{"formula": "Be3ZnSe4", "sg": "P-43m", "case": "at 10 GPa", "xc": "optB88-vdW", "volume [Å3/atom]": 16.9}
{"formula": "MoGeSi", "sg": "No. 65", "xc": "PET-OMat-S (machine-learned potential)", "volume [Å3/atom]": 14.4}
{"formula": "V4CP2N", "sg": "No. 164", "xc": "DFT (r2SCAN)", "theoretical band gap [eV]": 0.00}
{"formula": "TiVGe", "sg": "Pmmn", "xc": "hybrid DFT (HSE06)", "density of states within about 0.2 eV of the Fermi energy [states/eV per atom]": 0.405}
{"formula": "Na2S3", "sg": "Fdd2", "xc": "DFT-PBEsol", "theoretical smallest direct gap [eV]": 1.739}
{"formula": "NbMg4PN6", "sg": "No. 8", "xc": "PET-OMAD-S (machine-learned potential)", "remark": "without LO-TO splitting", "highest optical phonon frequency at Γ [1/cm]": 912}
{"formula": "Al2YCNO", "sg": "No. 166", "xc": "DFT-PBEsol", "remark": "doubtful", "mean electronic dielectric constant ε_∞": 7.825, "zero-frequency electronic refractive index (directional average)": 2.797}
{"formula": "Al2GaIn2P5", "sg": "No. 119", "case": "+1.5% shear, axes [110] and [001]", "xc": "DFT-PBEsol", "remark": "without LO-TO splitting", "highest optical phonon frequency at Γ [1/cm]": 434}
{"formula": "RbCsCl2", "sg": "No. 123", "xc": "DD-r2SCANH", "theoretical band gap [eV]": 8.36}
{"formula": "Zn5S2Se2Te", "sg": "No. 44", "xc": "DFT (LDA)", "remark": "doubtful", "hole effective mass m_h* harmonically averaged over directions [m0]": 0.264}
{"formula": "Au3V", "sg": "No. 129", "xc": "MACE-MPA-0 (machine-learned potential)", "remark": "doubtful: it relaxed to a cell whose proportions differ from the given one's by over 8%", "Hill shear modulus [GPa]": 22.47, "aggregate Young's modulus Y (VRH) [GPa]": 63.86, "C11 [GPa]": 139.5, "C12 [GPa]": 133.4, "C13 [GPa]": 131.2, "C33 [GPa]": 143.3}
{"formula": "NbTaGe", "sg": "No. 69", "case": "uniaxial strain ∥ [001]: +2%", "xc": "r2SCAN+D3(BJ)+SOC", "volume [Å3/atom]": 16.8}
{"formula": "Lu2Cl3I3", "sg": "No. 174", "xc": "DFT-PBEsol", "remark": "doubtful", "hole effective mass m_h* harmonically averaged over directions [m0]": 0.419}
{"formula": "Ca4AsSeSCl", "sg": "No. 119", "case": "uniaxial strain ∥ [100]: -0.5%", "xc": "hybrid DFT (HSE06)", "theoretical smallest direct gap [eV]": 2.261}
{"formula": "In3Ga2AsBi4", "sg": "R3m", "xc": "WC", "remark": "doubtful: it includes the strain energy of another functional's geometry", "ΔH_f [eV per atom]": 0.03}
{"formula": "PbLiNa2", "sg": "No. 216", "xc": "DFT (LDA)", "ΔH_f [eV per atom]": -0.21}
{"formula": "Pt2B", "sg": "P4/mmm", "xc": "DFT (LDA)", "theoretical band gap [eV]": 0.00}
{"formula": "CoB", "sg": "No. 187", "case": "lattice fixed to that of RuB", "xc": "DFT-PBEsol", "magnetic moment [μB/atom]": 0.17}
{"formula": "LuBiO2S", "sg": "P3m1", "xc": "DFT (r2SCAN)", "lowest optical phonon frequency at Γ (imaginary shown as negative) [1/cm]": 78.87, "κ_l,avg (300 K) [W/(m·K)]": 5.203, "basal-plane (⊥ c) lattice thermal conductivity at room temperature [W/(m·K)]": 5.422, "lattice thermal conductivity κ_L along c at room temperature [W/(m·K)]": 4.765, "average lattice thermal conductivity of the isotopically pure crystal at room temperature [W/(m·K)]": 5.207}
{"formula": "CaB2TiO6", "sg": "No. 167", "case": "lattice fixed to that of CaB2HfO6", "xc": "HISS+SOC", "lowest optical phonon frequency at Γ (imaginary shown as negative) [1/cm]": 51.00}
{"formula": "NiCrV4", "sg": "No. 123", "xc": "DFT (r2SCAN)", "density of states within about 0.2 eV of the Fermi energy [states/eV per atom]": 1.187}
{"formula": "ZnBe2Se3", "sg": "No. 9", "case": "ε_biax = +3.6% in the (001) plane", "xc": "hybrid DFT (HSE06)", "theoretical smallest direct gap [eV]": 3.513}
{"formula": "PdNi5Mg3Sb3", "sg": "No. 44", "xc": "MACE-MPA-0 (machine-learned potential)", "volume [Å3/atom]": 15.3}
{"formula": "CuZn4", "sg": "No. 139", "xc": "hybrid DFT (HSE06)", "density of states within about 0.2 eV of the Fermi energy [states/eV per atom]": 0.250}
{"formula": "NiSrSO6", "sg": "No. 149", "xc": "DFT (LDA)", "remark": "without LO-TO splitting", "highest optical phonon frequency at Γ [1/cm]": 779}
{"formula": "WVNbZr", "sg": "No. 216", "xc": "MACE-MPA-0 (machine-learned potential)", "bulk modulus B_0 [GPa]": 161}
{"formula": "Pb3GeO8", "sg": "No. 148", "xc": "rev-vdW-DF2", "volume [Å3/atom]": 12.1}
{"formula": "MnCr2Ti", "sg": "No. 216", "xc": "hybrid DFT (HSE06)", "theoretical band gap [eV]": 0.00}
{"formula": "In2Pd3Ni", "sg": "No. 164", "case": "lattice fixed to that of NiCu3In2", "xc": "DFT (r2SCAN)", "density of states within about 0.2 eV of the Fermi energy [states/eV per atom]": 0.346}
{"formula": "Ru2LaAsP", "sg": "No. 107", "xc": "DFT (LDA)", "theoretical band gap [eV]": 0.00}
{"formula": "W2Pt", "sg": "I4/mcm", "xc": "N12", "lowest optical phonon frequency at Γ (imaginary shown as negative) [1/cm]": 73.50}
{"formula": "ω-Zr", "xc": "DFT-PBEsol", "density of states within about 0.2 eV of the Fermi energy [states/eV per atom]": 1.008, "Fermi velocity averaged over the Fermi surface [10⁵ m/s]": 3.317}